With r2SCAN, we obtain for NaNbO3 (sodium niobium oxide) (space group C2/c, no. 15) an average distance from Na to its 4 nearest neighbors of 2.317 Å.
With r2SCAN, we obtain for Na3AgGe2S6 (space group P1, no. 1) an average distance from Na to its 4 nearest neighbors of 2.785 Å.